| formula | space group | method | remark | result |
|---|---|---|---|---|
| P63/mmc GaS(0001) on R-3m Bi2Te2S(0001) | - | r²SCAN+rVV10 | - | W_sep 0.209 J m-2; minimum atom–atom distance between film and substrate 3.67 Å; interface dipole potential -0.00332 eV |
| CdO(100)/trigonal GeO2(01-11) interface, coincidence cell 2 | - | r²SCAN+rVV10 | - | W_sep 1.79 J m-2; minimum atom–atom distance between film and substrate 1.76 Å; interface dipole potential -1.78 eV |
| SrO(100)/TlAlF4(001) interface | - | r²SCAN+rVV10 | - | W_sep 0.399 J m-2; minimum atom–atom distance between film and substrate 2.57 Å; interface dipole potential -0.555 eV |
| BaAl2Te4(100) covered by InVO4(010) | - | r²SCAN+rVV10 with HSE06 band edges | - | valence band step from BaAl2Te4 to InVO4 -2.71 eV; conduction band step from BaAl2Te4 to InVO4 -0.0746 eV |
| LaScO3–SrTiO3 heterointerface, pseudomorphic on NdScO3(001) | - | a dielectric-dependent hybrid with spin–orbit coupling | this method failed a lab check: barrier for electrons | conduction band step from LaScO3 to SrTiO3 -2.52 eV |
| Ti4Al2O | P-3m1 | DFT (r2SCAN) | - | density 4.25 g/cm3; ΔE vs. competing phases 130 meV atom⁻¹; cohesive energy E_c 5.11 eV atom⁻¹; DOS at the Fermi level 0.65 per eV per atom |
| Zr5Te4(100)/cubic ZnS(110) interface | - | r²SCAN+rVV10 | - | minimum atom–atom distance between film and substrate 2.65 Å; interface dipole potential -0.118 eV |
| BeZrO3/4H-SiC gate stack | - | DFT (r2SCAN) | a learned potential made the glass | volumetric mass density of the gate dielectric 4.42 g/cm3; insulator ε_∞ 3.89 |
| MgF2(110)/Ca3SiO(001) interface | - | r²SCAN+rVV10 | - | W_sep 0.869 J m-2; minimum atom–atom distance between film and substrate 2.33 Å; interface dipole potential 0.991 eV |
| Ag(111) on a N-terminated ε-Fe2N-type Ta2N(0001) substrate | - | r²SCAN+rVV10 | - | W_sep 1.33 J m-2; work of adhesion W_ad (at most 2γ_metal) 1.33 J m-2; equilibrium wetting angle θ_eq 85.6 deg; vertical distance across the interface 1.99 Å |
| CuAl2SiBS7 | P31 | DFT (r2SCAN) | - | E_f -0.77 eV atom⁻¹ |
| Fm-3m KF(100) on Fd-3m Si(110), fit 2 | - | r²SCAN+rVV10 with HSE06 band edges | - | valence band step from Si to KF -5.31 eV; conduction band step from Si to KF 1.98 eV |
| ScSe(100)/Nb3Au(100) interface | - | r²SCAN+rVV10 | - | W_sep 2.05 J m-2; minimum atom–atom distance between film and substrate 2.90 Å; CPD -1.05 eV |
| P4/nmm LaOF(101) on Fd-3m Ge(111) | - | r²SCAN+rVV10 with HSE06 band edges | - | valence band step from Ge to LaOF -3.32 eV; conduction band step from Ge to LaOF 2.40 eV |
| TiTc(100)/SrS(100) interface | - | r²SCAN+rVV10 | this method failed a lab check: work of separation | W_sep 1.48 J m-2 |
| Si1−xGex (x = 0.25)–Si1−xGex (x = 0.625) heterointerface, pseudomorphic on Si0.75Ge0.25(001) | - | HSE06 with spin–orbit coupling | - | conduction band step from Si0.75Ge0.25 to Si0.375Ge0.625 0.183 eV; valence band step from Si0.375Ge0.625 to Si0.75Ge0.25 -0.389 eV; calculated band gap E_g of Si0.75Ge0.25 1.02 eV; calculated band gap E_g of Si0.375Ge0.625 0.814 eV |
| monoclinic HfO2(11-1)/ZrSe3(101) interface | - | r²SCAN+rVV10 | - | W_sep 0.527 J m-2; minimum atom–atom distance between film and substrate 2.09 Å; interface dipole potential -0.181 eV |
| Pd7Se2(001)/Be(0001) interface | - | r²SCAN+rVV10 | - | W_sep 3.06 J m-2; minimum atom–atom distance between film and substrate 2.09 Å; CPD -0.443 eV |
| NaCl(100)/orthorhombic BaTiO3(010) interface, coincidence cell 2 | - | r²SCAN+rVV10 | - | W_sep 0.526 J m-2; minimum atom–atom distance between film and substrate 2.27 Å; interface dipole potential -0.0172 eV |
| I4/mmm In(101) on Fm-3m NaCl(100) | - | r²SCAN+rVV10 with HSE06 band edges | this method failed a lab check: a barrier's change between two metals on one substrate | n-type Schottky barrier height 2.55 eV; p-type Schottky barrier height 4.14 eV |
| Pm-3m ScPt3(110) on Pnma GeSe(001) | - | r²SCAN+rVV10 | this method failed a lab check: work of separation | W_sep 2.87 J m-2 |
| PbF2(111)/ZrSe3(001) interface | - | r²SCAN+rVV10 | - | W_sep 0.310 J m-2; minimum atom–atom distance between film and substrate 3.27 Å; interface dipole potential 0.138 eV |
| LiB13C2 | Imma | rev-vdW-DF2 | - | E_f -0.18 eV atom⁻¹ |
| CaCd2Sb2(0001) covered by hexagonal CdS(10-10) | - | r²SCAN+rVV10 with HSE06 band edges | - | valence band step from CaCd2Sb2 to CdS -1.65 eV; conduction band step from CaCd2Sb2 to CdS -0.0383 eV |
| Fe(110)/Ge3N4(10-10) interface | - | r²SCAN+rVV10 | - | minimum atom–atom distance between film and substrate 2.00 Å; interface dipole potential 0.623 eV |
| NiRhBeSi | Pmmm | DFT (r2SCAN) | - | net magnetization 0.00 Bohr magnetons per atom |
| La2O2Br | I4/mmm | r²SCAN+rVV10 | - | first-step mass gain due to Al uptake 1.7 % |
| Fdd2 PtF4(010) on I4/mmm SnF4(001), fit 2 | - | r²SCAN+rVV10 | - | W_sep 0.116 J m-2; minimum atom–atom distance between film and substrate 2.59 Å; interface dipole potential 0.0313 eV |
| ZnxCd1−xSe (x = 0.4375)–CdxMg1−xS (x = 0.625) heterointerface, pseudomorphic on Zn0.625Cd0.375Se(001) | - | HSE06 with spin–orbit coupling | - | conduction band step from Zn0.4375Cd0.5625Se to Cd0.625Mg0.375S 0.283 eV; valence band step from Cd0.625Mg0.375S to Zn0.4375Cd0.5625Se 0.867 eV; calculated band gap E_g of Zn0.4375Cd0.5625Se 1.67 eV; calculated band gap E_g of Cd0.625Mg0.375S 2.82 eV |
| Fm-3m Li2O(111) on P-3m1 SrMg2N2(0001) | - | r²SCAN+rVV10 with HSE06 band edges | - | valence band step from SrMg2N2 to Li2O -1.90 eV; conduction band step from SrMg2N2 to Li2O 1.82 eV |
| Fe4N(100)/ZnSiAs2(100) interface, coincidence cell 2 | - | r²SCAN+rVV10 | - | minimum atom–atom distance between film and substrate 2.31 Å; interface dipole potential -0.822 eV |
| Ag(100)/SrS(100) interface | - | r²SCAN+rVV10 | - | minimum atom–atom distance between film and substrate 2.79 Å; interface dipole potential 1.54 eV |